{"formula": "AlCaLiF₆", "sg": "#149", "xc": "RPBE", "remark": "doubtful: it includes the strain energy of another functional's geometry", "total-energy difference E − E(ordered P3̄1c) [meV atom⁻¹]": 1.797}
{"formula": "GaBaLiF₆", "sg": "#149", "xc": "PBE+D3(BJ)", "remark": "doubtful: it includes the strain energy of another functional's geometry", "total-energy difference E − E(ordered P3̄1c) [meV atom⁻¹]": -0.019}